According to PBEsol ΔSCF on r2SCAN+rVV10 geometries, a surface Co atom (bonded to 9 Co, and to C and S of the adsorbate; 0.3 Å above the adsorbate-free surface's top heavy atom) beside reacted thiophene (rearranged) on clean Co(0001) (1.19 nm⁻² coverage) (remark: its lab check passed, but had no case like this; its calibration, in a metal, may not carry over; other products may be lower; about the mean of a spin-split line) has a Co 2p3/2 BE (vs. EF, one-point calibration to experiment) of 778.38 eV.
At the RPBE ΔSCF on r2SCAN+rVV10 geometries level, a surface Co atom (bonded to 7 Si, and to Zr of the adsorbate; 0.6 Å below the adsorbate-free surface's top heavy atom; one of 3 alike) beside reacted ZrCl4 (split into Cl3Zr (on Co and Si) and Cl (on Co and Si)) on Si-terminated bare CoSi2(111) surface (outermost trilayer Si-Co-Si) (0.91 nm⁻² coverage) (remark: its lab check passed, but had no case like this; its calibration, in a metal, may not carry over; other products may be lower) shows a Co 2p3/2 BE (vs. EF, one-point calibration to experiment) of 778.46 eV.